DFT results

PBE0-D3(BJ) predicts that gaseous NiF has a permanent electric dipole moment of 4.63 D, an E(HOMO) of -6.35 eV, a calculated HOMO–LUMO gap of 3.24 eV, a ZPE of 3.8 kJ/mol, an absolute entropy at 298 K (standard state) of 233 J/(mol K) and a wavenumber of the strongest IR-active mode in the harmonic approximation of 642 cm^-1.
CCSD(T)//ωB97X-D3(BJ) gives gaseous BO(OH) (name: hydroxooxoboron) (remark: not checked against measurements) a vertical ionization energy of 12.51 eV and an adiabatic IP of 12.02 eV.